First-principles data

According to MACE-MPA-0 (machine-learned potential), beta-Co has a polycrystalline P-wave velocity of 6.216 km s⁻¹, a polycrystalline transverse sound velocity of 3.428 km s⁻¹ and a Debye temperature from elastic constants of 513.0 K. As measured, it has a Debye temperature of 410 K (cubic). As measured, Co (P63/mmc) has a longitudinal speed of sound of 5.88 km/s (293 K) and a transverse speed of sound of 3.1 km/s (293 K). At the GGA-PBE level, Fe2TiHfH2 [Amm2] (-0.8% biaxial strain in the (001) plane) (remark: doubtful) shows a magnetic moment of 0.08 μ_B/atom.